Calculated properties

Within diffusion Monte Carlo on cohesion (with LDA's fixed nodes), LiAlB4C4 (Cmce) is found to have a diffusion Monte Carlo cohesive energy of 6.16 eV per atom.

Within HSE06 hybrid DFT, BaCa2(AsO4)2 (R-3) is found to have a calculated Eg^dir of 6.10 eV.

Na11BiSn4O16 (P2) was studied in HSE06 hybrid DFT, where its calculated Eg^dir equals 2.13 eV and its calculated band gap with SOC equals 2.04 eV.

Within r2SCAN meta-GGA, NaZnBi6 (P6/mmm) is found to have a mean atomic volume of 30.9 Å³ per atom.

Within GGA-PBEsol, TiMnRuAl (F-43m) is found to have a shear modulus G of 86 GPa and a Young's modulus of 226 GPa.

Within r2SCAN meta-GGA, Sr7Ti2Ta4O21 (P1) (no spin) is found to have a calculated band gap Eg of 2.45 eV.

Within r2SCAN meta-GGA, K2NaMnH6 (Fm-3m) is found to have a mean atomic volume of 13.6 Å³ per atom.

Na2CaMn3Si6O18 (P1) was studied in r2SCAN+U, where its compression modulus equals 97 GPa.